First-principles data

We ran HSE06 hybrid DFT on the (010) surface of Mg5Sn2 [Ibam] (14.1 Å film) and found that its calculated E_gap is 0.00 eV.

We ran HSE12s on ZrV3C4 [R-3m, #166] and found that its calculated E_gap is 0.00 eV.